* nickel tin bismuth oxide NiSnBi2O8 [C2/m]: PET-OMat-S (machine-learned potential) volume 13.6 Å³ per atom